Computed values

Q: What does RPBE on r2SCAN geometries give for vacancy-assisted Pd migration in titanium monosilicide (space group Pnma) (replacing titanium, paired with a titanium vacancy, axes b < c < a, rich limits from the pure elements or spontaneous vacancy formation, competing compounds not considered) (remark: the same calculation in r2SCAN missed its lab check; diffusion in real samples may be far faster)?
A: The Q with thermal equilibrium vacancies (Ti-rich limit) is 5.74 eV and the Q with thermal equilibrium vacancies (Si-rich limit) is 4.26 eV.

Task: estimate the HSE06 ΔSCF on r2SCAN+rVV10 geometries result for a C atom (in C2H5Zn; bonded to 3 H and C) of the adsorbed product of the step O-H* + ZnEt2 → O-ZnEt* + C2H6 on hydroxyl-terminated bixbyite Y2O3(111) with 3.1 bridging OH groups per square nanometer (coverage 0.52 × 10¹⁴ cm⁻²) (remark: its lab check passed, but had no case like this; the product may have lower forms).
Answer: C 1s core ionization energy (relative to the vacuum level of the surface with no adsorbate, calibrated using one experimental peak) 288.95 eV

Task: estimate the PBEsol on HSE06 geometries result for a Fe–O defect pair (Fe_Ga–O_N) in wurtzite gallium(III) nitride (charge 0, spin 2, about Cs symmetry, nucleus: Fe with 3 N at 1.98 to 2.07 Å and 1 O at 2.20 Å, part of the defect and with the most spin).
Answer: net spin within the atom's Voronoi cell 3.442 electrons

Q: What does r2SCAN ΔSCF on r2SCAN+rVV10 geometries give for a C atom (in C6H16HfN2; bonded to 3 H and N; C-N 1.47 Å) of the adsorbed product of the step O-H* + O-Hf(NEtMe)3* → (O)2Hf(NEtMe)2* + HNEtMe (earlier: Hf(NEtMe)4 binds at O-H and loses NEtMe as HNEtMe) on hydroxylated (-111) face of monoclinic-phase HfO2 bearing 2.3 terminal and 2.3 bridging OH groups per square nanometer (coverage 0.76 × 10¹⁴ cm⁻²) (remark: not checked against measurements; the product may have lower forms)?
A: The C 1s binding-energy shift relative to gas-phase Hf(NEtMe)4 (C bonded to 3 H and N), averaged over 4 atoms of this kind is -1.01 eV, the initial-state effect on the C 1s CLBE shift, referenced to C bonded to 3 H and N in Hf(NEtMe)4 vapor, mean over 4 such atoms is -0.05 eV and the final-state part of the C 1s binding-energy shift vs. the mean of 4 C atoms bonded to 3 H and N in gas-phase Hf(NEtMe)4 is -0.96 eV.

Q: What does r2SCAN give for an O atom (bonded to 1 Hf at 2.09 Å and 3 Ti at 2.12 to 2.19 Å; 1.3 Å outside the electrode's outer plane) in a stack of amorphous HfO2 sandwiched between TiN(111) electrodes with 5.2 additional O atoms/nm² (remark: one small model of the interface; the stack has a lower, rebuilt form)?
A: The ground-state Bader charge of O is -1.39 e.

Task: estimate the HSE06-D3(BJ)//r2SCAN+rVV10 with a ωB97M-V cluster correction result for the etch step (*O)2SiF2 + HF(g) + H2O(g) → (*O)SiF3 + *OH + H2O(g) (HF breaking the Si-O back bond, with H2O as the proton's relay; once the site has reacted with 1 HF) on amorphous SiO2 with a free OH density of 1.4 nm⁻² (cleavage of the 1.60 Å bond of the Si initially coordinated by F at 1.58 and 1.58 Å and O at 1.59 and 1.60 Å, cell area 1.45 nm²) (remark: r2SCAN+rVV10 missed its lab check on barriers; a higher saddle may lie on the way; one patch of a glass that a learned potential made; one site of one small amorphous model; the saddle covers only a later part of the step; the saddle covers only part of the step; the saddle may be that of another motion; the surface is metastable, as it has a lower form).
Answer: E_a,rev (from adsorbed products) 0.81 eV

Task: estimate the r2SCAN result for a free-standing 1.27 nm diameter [001] nanowire of TiAl (space group P4/mmm) (indices of the four-atom cell, 32 atoms per repeat, as Al16Ti16, 300 K, current along the wire) (remark: not checked against measurements; magnetic here, unlike the bulk, perhaps spuriously).
Answer: ballistic electrical conductance for a chemical potential shift of -0.2 eV 6.30 G₀, ballistic electrical conductance for a chemical potential shift of -0.1 eV 5.67 G₀, ballistic electrical conductance for a chemical potential shift of +0.1 eV 6.45 G₀ and ballistic electrical conductance for a chemical potential shift of +0.2 eV 6.85 G₀

Q: What does ωB97X-D3(BJ) give for the product complex of the gas-phase abstraction Ru(CH2CHCH2)2(cod) + OH → Ru(cyclo[CH2CH2CHCHCH2CHCHCH])(CH2CHCH2)2 + H2O (doublet; cod: 1,5-cyclooctadiene)?
A: The C–H separation for the bond that undergoes scission in the reaction is 2.20 Å, the Mayer bond order (MBO) of the C–H bond cleaved during the reaction is 0.07, the r(O–H) for the bond made in the reaction is 0.97 Å and the Mayer bond order of the new O–H bond made by the reaction is 0.98.

Task: estimate the r2SCAN result for an O atom (of a hydroxyl; neighbours In at 2.15 Å (which has 5 O), In at 2.16 Å (5 O), In at 2.33 Å (6 O); H at 0.968 Å; 0.97 Å from the defect) at interstitial H (charge +1; as a hydroxyl; nearest metals In at 2.7 Å, In at 2.7 Å, In at 2.9 Å, Zn at 3.1 Å and In at 3.1 Å) in amorphous oxide with a metal composition of In:Ga:Zn = 10:1:1 (remark: not checked against measurements; a learned potential made the glass; without the cell's charged background, about 0.2 eV higher per unit of positive charge; with the core hole its sign may differ).
Answer: initial-state O 1s core-level binding energy shift relative to the O average in the defect-free film 1.05 eV and ΔE_B(O 1s, initial state) with respect to the same site in the defect-free cell 1.67 eV

Task: estimate the HSE06 on r2SCAN geometries result for GaP:Ge (F-43m, [Ge] = 1.5×10²¹ cm⁻³, 6.25% of the Ga sublattice) (periodically doped with neutral impurities, r2SCAN cell parameters from before doping, excluding SOC) (remark: not checked against measurements; its carriers are neither clearly free nor bound).
Answer: calculated average majority-spin in-gap impurity band energy relative to the VBM 2.08 eV, calculated bottom of the majority-spin impurity band in the band gap, measured from the valence band maximum 1.69 eV, calculated in-gap IB maximum, E_max − E_v (majority spin) 2.29 eV, degree of filling of the spin-majority impurity band in the forbidden gap 95 %, Ge contribution to the majority-spin impurity band in the band gap 19 % and contribution from the neighbours of Ge to the impurity band in the band gap (majority spin) 27 %

Task: estimate the ωB97M-V/C-PCM//B3LYP-D4 result for the aqueous cleavage of the Si-O bond of Si(SiH3)3-OH (a cluster model of silicon) by acid hydrolysis with H3O⁺ (associative attack at 1 molar etchant, with 3 more water molecules included explicitly) (remark: this method missed its lab check; no saddle was found, so a constrained structure stands in for it; in ωB97M-V/SMD it lies below a neighboring minimum, so is no barrier from that side; probably too high, as the hydronium must stay beside the bond).
Answer: free energy of the Si–O bond-forming transition state TS1 relative to the isolated reactants at 25 °C 66.8 kJ mol⁻¹

Q: What does r2SCAN+rVV10 give for Be/Ge co-doped rocksalt GaN with 16.7% Be and 16.7% Ge on the cation sites (cell and ions relaxed to zero stress, single Ga32Be8Ge8N48 SQS cell)?
A: The volume/cation is 18.39 Å^3.

Task: estimate the r2SCAN result for carborundum (space group F-43m) ((110) equi-biaxial tensile straining with free Poisson relaxation perpendicular to the plane).
Answer: E_strain at 0.8% biaxial strain 2.4 meV per atom, E_strain at 2% biaxial strain 14.6 meV per atom, E_strain at 4% biaxial strain 56.3 meV per atom, E_strain at 6% biaxial strain 121.7 meV per atom, E_strain at 8% biaxial strain 207.4 meV per atom and E_strain at 10% biaxial strain 310.1 meV per atom

Task: estimate the ωB97M-V/C-PCM//B3LYP-D4 result for the aqueous TaO(OH)2-OTaO(OH)2 + HF reaction (Ta–O cleavage, Ta2O5 cluster model) (plus 6 explicit H2O, etchant conc. 1 M, route beginning with attachment of the incoming group to the metal) (remark: this method missed its lab check; includes the metal's uptake of water; the metal may hold too few waters; forms with a further bridge, which can be much lower, were left out).
Answer: Gibbs free energy of the reactant complex relative to the separated reactants at 25 °C -152.7 kJ mol⁻¹, ΔG_TS1 vs. isolated reactants (Ta–F bond making plus 2 H transfers, T = 25 °C) -119.1 kJ mol⁻¹, free energy of intermediate 1 (bond not yet cleaved, new ligand other than water bound to the metal) at 25 °C with respect to the separated reactants -198.5 kJ mol⁻¹, Gibbs energy ΔG of transition state 2 (transfer of hydrogen) relative to the infinitely separated reactants at 25 °C -139.0 kJ mol⁻¹, G(INT2) − G(separated reactants) at 25 °C (bond intact, new non-aqua ligand on the metal) -164.1 kJ mol⁻¹ and free energy of the third transition state (Ta-O bond breaking) with respect to the isolated reactants at 25 °C -122.4 kJ mol⁻¹

Task: estimate the r2SCAN result for He at a vacancy trap on the Os sublattice of OsAl (space group Pm-3m) (8 Al and 6 Os around the helium atom).
Answer: net Bader charge of helium -0.12 e and Bader atomic volume of helium 5.6 Å^3

Q: What does TASK give for Cu on In's site near the interface of amorphous HfO2 on amorphous In3GaZn2O8 (0.6 Å into the amorphous In3GaZn2O8 from interface 2, at a site bonded to 6 O) (remark: one site in one model; shallow levels aren't counted)?
A: The energetically favored charge state with the Fermi level at the top of the valence band of amorphous In3GaZn2O8 is 0.00 e and the defect charge state with the Fermi level at the conduction band edge of amorphous In3GaZn2O8 is -1 e.

Task: estimate the HSE06 result for a Hf–Zr defect pair (Hf_Al–Zr_Al) in wurtzite aluminium nitride (space group P63mc) (charge 0, spin 1, about Cs symmetry, nucleus: Al with 4 N at 1.86 to 1.90 Å, 3.2 Å from the atom with the most spin, mean of 2 alike) (remark: the ground state is unsure; the sign means little, as η is near 1).
Answer: e²qQ/h of ²⁷Al 2.38 MHz and EFG asymmetry parameter η 0.92

Q: What does rev-vdW-DF2 give for the reaction Ru(acac)3(g) + 2 Al(CH3)3(g) → RuAl(s) + Al(acac)(CH3)2(g) + 5/2 CHCCCH(g) + 4 CO(g) + 21/2 H2(g) (acac: acetylacetonate) (remark: this method missed its lab check, putting depositions too far uphill)?
A: The ΔE_el for the reaction is 15.47 eV, the reaction Gibbs energy at 200 °C with all gaseous species at partial pressures of 1 bar is 3.45 eV, the reaction Gibbs energy at 300 °C with all gaseous species at partial pressures of 1 bar is 1.45 eV and the reaction Gibbs energy at 400 °C with all gaseous species at partial pressures of 1 bar is -0.58 eV.

Q: What does G0W0@ωB97X-D3(BJ)//ωB97X-D3(BJ) give for gaseous BH2(OiPr) (name: isopropoxyborane)?
A: The negative of the energy of occupied level 7 relative to vacuum, counted from the highest, degenerate levels grouped is 14.4 eV, the negative of the energy of occupied level 8 relative to vacuum, counted from the highest, degenerate levels grouped is 15.4 eV, the negative of the energy of occupied level 9 relative to vacuum, counted from the highest, degenerate levels grouped is 15.6 eV, the negative of the energy of occupied level 10 relative to vacuum, counted from the highest, degenerate levels grouped is 16.0 eV and the negative of the energy of occupied level 11 relative to vacuum, counted from the highest, degenerate levels grouped is 18.4 eV.

Q: What does harmonic transition-state theory on rev-vdW-DF2 give for the reaction Hf(N(CH3)2)3(NH3)* → Hf(N(CH3)2)3(NH2)* + H* on Hf/N-terminated HfN(100) (remark: this method missed its lab check on barriers; the barrier may be too low, as DFT didn't follow the whole path)?
A: The log10 of the rate constant of the forward reaction in s⁻¹ at 200 °C is 9.6, the log10 of the rate constant of the forward reaction in s⁻¹ at 300 °C is 10.0, the log10 of the rate constant of the forward reaction in s⁻¹ at 400 °C is 10.3 and the log10 k_b (s⁻¹ per site, unit coverages) at 300 °C is -6.7.

Task: estimate the r2SCAN+rVV10 result for the band of the C-H stretch of CH bonded to two C and Ru (5 modes per cell) at the reacting site after the step RuCp2 → Ru(C5H5)* + C5H5* on clean Ir(111) surface (cell area 1.0 nm²) (remark: the product may have lower forms).
Answer: average interatomic distance in the bonds that stretch 1.081 Å and bond-projected interatomic force constant in Cartesian coordinates 34.0 eV/Å²

Q: What does r2SCAN molecular dynamics give for the recoil ejection of Ge from the surface of fluorinated rutile GeO2(110), with 5.6 terminal F and 5.6 bridging F per nm² (kick along the outward normal to the Ge atom, which has 4 Ge-O and 2 Ge-F bonds to the surface and lies 1.96 Å below the highest atom, 1.07 nm² cell at 0 K, one trajectory after a recoil of 17.16 eV, the departing fragment being the kicked atoms with any ligands that hung on them, less any that have broken away)?
A: The decelerating force on the departing fragment at 8.17 fs is 11.07 eV/Å, the decelerating force on the departing fragment at 18.05 fs is 8.32 eV/Å, the decelerating force on the departing fragment at 30.18 fs is 2.63 eV/Å, the decelerating force on the departing fragment at 42.24 fs is 2.25 eV/Å, the decelerating force on the departing fragment at 58.76 fs is 1.71 eV/Å and the decelerating force on the departing fragment at 76.75 fs is 0.27 eV/Å.

Task: estimate the r2SCAN+rVV10 result for the short-circuited TiN(111)/Pca2_1-Hf0.5Zr0.5O2(001)/TiN(111) heterostructure with each electrode terminated by its Ti plane (cation-ordered alloy, 8 cation planes thick, rocksalt TiN coherently strained to the film, sharp interfaces, no domain walls, P with respect to cubic fluorite, hydrogen excess of 1/2 per outermost cation at the upper interface, P toward that interface) (remark: not checked against measurements; the reference film became distorted at an interface; includes any change in the interface's reconstruction).
Answer: energy of hydrogenating the interface from its stoichiometric state, referenced to H2 at 0 K, uncorrected -0.65 eV per H added

Q: What does r2SCAN on r2SCAN+rVV10 geometries give for a surface Mo atom (bonded to 10 Mo, and to F of the adsorbate; 0.1 Å above the adsorbate-free surface's top heavy atom) beside intact adsorbed SiMe3F on clean Mo(110) surface (coverage 0.89 × 10¹⁴ cm⁻²) (remark: at best metastable, as a reacted form is lower)?
A: The ground-state Bader charge of Mo is 0.14 e and the QTAIM charge of Mo in the presence of the core hole, including the hole's charge is -0.28 e.